1. Ta at the Ir(111)/α-Al2O3(0001) coincidence interface with Al-terminated α-Al2O3, most energetically favourable site, 1 impurity atom per 0.77 nm², cell matching 3:1, misorientation 30°, strain on Al2O3 -1.1%/-1.1%: r2SCAN (remark: an idealized interface, with no sites tried inside the Al2O3) nearest Ir neighbor distance of the Ta solute 2.70 Å, atoms-in-molecules (AIM) charge of the Ta solute atom 1.81 e, Voronoi volume VV of solute Ta 14.2 Å³